{"formula": "TiO₂(001) (anatase, hydroxylated, terminal OH at 4.7 nm⁻²)", "case": "O atom (bonded to H and O, and to Ti of the surface) of intact adsorbed H2O2, surface coverage 0.78 nm⁻²", "xc": "r2SCAN ΔSCF on r2SCAN+rVV10 geometries", "remark": "not checked against measurements; the real surface's full reconstruction is left out", "initial-state term of the O 1s core-level binding-energy shift relative to O with H and O neighbours in gaseous H₂O₂ [eV]": 1.64}
{"formula": "beta-Ga₂O₃", "case": "Li–H defect pair (Li_Ga–Hᵢ), on Ga bonded to 4 O at 1.84 Å on average, magnetization 2 μB per cell at charge +1 and 1 μB per cell at charge 0", "xc": "DD-r2SCAN", "remark": "the host also self-traps holes; such values missed their lab check", "E_em^vert (h⁺ capture, initial q = 0) [eV]": 0.54, "vertical photoionization energy for hole emission from charge state +1 [eV]": 3.30}
{"formula": "(OH + H)/Si₀.₅Ge₀.₅(100) (Si–OH and Ge–H on each dimer, alternate sides of the row)", "case": "surface Ge atom (bonded to H and 2 Si, and to C of the adsorbate; 1.4 Å below the adsorbate-free surface's top heavy atom) beside reacted C2H4 (inserted into a surface Ge-Si bond), surface coverage 0.82 nm⁻²", "xc": "PBEsol ΔSCF on r2SCAN+rVV10 geometries", "remark": "one random arrangement of the alloy; a 3p hole stands in for the 3d one; other products may be lower", "Ge 3d5/2 core-level binding energy (CLBE, from the surface's pre-adsorption vacuum level, aligned to one measured peak) [eV]": 33.76, "E_B(Ge 3d5/2) − E_B(substrate Ge 3d5/2) [eV]": 0.39}
{"formula": "the reaction SiH3Cl* → SiH3* + Cl* on Si-terminated tetragonal MoSi2(112) precovered with 6.5 Br per nm²", "case": "1.24 nm² cell", "xc": "rev-vdW-DF2", "remark": "this method missed its lab check on clean surfaces' barriers; the surface itself rearranges; the layer has a lower arrangement that the search missed; the barrier may be too high, as the path starts above the reactants' lowest state; the layer rearranges into a higher form than its reference, and a lower one may exist", "energy barrier for the surface reaction from the adsorbed initial state [eV]": 2.02}
{"formula": "cubic Y2O3", "sg": "Ia-3", "case": "Al on Y's site next to Si on Y's site, in its lowest form at each charge", "xc": "hybrid DFT (HSE06)", "remark": "not checked against measurements", "lowest principal value of the defect elastic dipole, q = +1, Fermi energy at the valence-band maximum (expansion positive) [eV]": -30.2, "elastic dipole tensor, middle principal component, q = +1, E_F at VBM, positive if the defect expands the lattice [eV]": -25.5, "maximum eigenvalue of the elastic dipole tensor P_ij for q = +1 and E_F = E_VBM (positive = expansive) [eV]": -14.5}
{"formula": "amorphous In-Ga-Zn oxide (In:Ga:Zn = 3:1:1)", "case": "O atom (bonded to 3 In and 1 Zn; 3.38 Å from the defect) at an O vacancy (charge 0; the missing O was bonded to 2 In and 2 Zn; nearest metals Zn at 1.6 Å, Zn at 1.8 Å, In at 1.8 Å, In at 2.5 Å and Zn at 3.7 Å)", "xc": "DFT (r2SCAN)", "remark": "not checked against measurements; a learned potential made the glass; with the core hole its sign may differ", "O 1s binding energy shift in the initial-state approximation, relative to the O mean in the pristine film [eV]": -0.03, "initial-state contribution to the O 1s binding energy shift, referenced to the same atom with no defect present [eV]": -0.07}
{"formula": "BN in the cubic F-43m structure with 6.25% of the B atoms replaced by Mg (5.3×10²¹ cm⁻³)", "case": "neutral dopants arranged periodically, fixed undoped r2SCAN cell, without spin-orbit interaction", "xc": "DFT (r2SCAN)", "remark": "not checked against measurements", "penetration of the Fermi level into the valence band of the impurity-free host with as many holes in a uniform negative background [eV]": 0.501}
{"formula": "cristobalite-like GeSe₂", "sg": "I4̄2d, no. 122", "case": "Re atom occupying a Ge lattice site (Re_Ge)", "xc": "G₀W₀@r2SCAN + r2SCAN+rVV10 relaxation energies", "remark": "spin-orbit coupling matters here, and is left out; less sure for a partly filled d or f shell; a charge may not be stable; not converged with the cell's size; not checked against measurements", "trap level E_t − E_v (1+/2+) [eV]": 0.18, "trap level E_t − E_v (3-/2-) [eV]": 2.57}
{"formula": "Ti silicate Ti-O scission by HF with H₃O⁺ (aqueous, cluster model TiF₃-OSi(OH)₃)", "case": "via initial addition of the incoming ligand to the metal, 1 M etchant as a preformed complex, 3 added explicit waters", "xc": "ωB97M-V/SMD//B3LYP-D4", "remark": "this method missed its lab check; includes the metal's uptake of water; the metal may hold too few waters; forms with a further bridge, which can be much lower, were left out", "E_elec(RC) rel. to isolated reactants [kJ/mol]": -95.8, "electronic energy of the first saddle point (Ti–F bond making with H transfer) relative to the separated-reactant asymptote [kJ/mol]": -67.3, "electronic energy of the 1st intermediate (target bond intact, non-water ligand added to the metal) minus the sum of the electronic energies of the isolated reactants [kJ/mol]": -115.6, "ΔE(TS2, H transfer) relative to separated reactants [kJ/mol]": -98.6, "electronic energy of the second intermediate (bond intact, new non-water ligand on the metal) relative to separated reactants [kJ/mol]": -115.2, "ΔE(TS3, Ti–O cleavage) relative to isolated reactants [kJ/mol]": -83.3}
{"formula": "bare Cu₂O(111) surface", "case": "surface Cu atom (bonded to H and O, and to 2 Si of the adsorbate; 0.1 Å below the adsorbate-free surface's top heavy atom) beside reacted Si2H6 (split into SiH3 (on Cu and O) and SiH3 (on Cu)), surface coverage 0.81 nm⁻²", "xc": "r2SCAN on r2SCAN+rVV10 geometries", "remark": "another termination may be more stable; the surface is metastable, as it has a lower form; includes a rearrangement of the slab; other products may be lower", "initial-state Bader charge of Cu (no core hole) [e]": 0.28, "net Bader charge of the core-ionized copper atom, core-hole charge included [e]": 0.83}
{"formula": "polar orthorhombic HfO₂(111) thin film (space group Pca2_1) with vanadium (111) top and bottom electrodes shorted together", "case": "ferroelectric thickness 6 cation layers, mismatch strain applied to the bcc V metal, abrupt junctions, one domain, P referred to centrosymmetric cubic fluorite", "xc": "PBEsol on r2SCAN+rVV10 geometries", "remark": "the same calculation in r2SCAN+rVV10 missed its lab check; an electrode reconstructed; includes any change in the interface's bonding", "change in the interfacial barrier E_C − E_F on ferroelectric switching (P away from minus toward the electrode) [eV]": -0.15}
{"formula": "interstitial H at the coincidence interface of Al-terminated θ-CuAl2(001) with N-terminated WC-type TaN(0001)", "case": "one solute atom per 1.08 nm², matched at 3:15 surface cells, rotated by 15°, TaN strained by 0.1% and -3.7%", "xc": "DFT (r2SCAN)", "remark": "not checked against measurements; an idealized interface, with no sites tried inside the TaN; the fracture surfaces are metastable; the conductor would break within itself first", "E_seg^FS, interstitial solute from bulk CuAl₂ to the CuAl₂ fracture surface (negative = bound) [eV]": -0.77}